Calculations on alpha-Sn with HSE06 hybrid DFT yield a N(E) within ~0.4 eV of E_F of 0.035 states/eV per atom.